Crystal	Symmetry	Method	K_0 [GPa]	experiment
Pa15SbN16	Im-3m	PBEsol	215	-
Lu3P2S	P-3m1	r2SCAN	97	-
Re2NaO6	Fm-3m	PBEsol	246	-
wulfenite (MoPbO4)	I41/a	r2SCAN	76	bulk modulus 64 GPa (scheelite type, high-pressure unit-cell compression)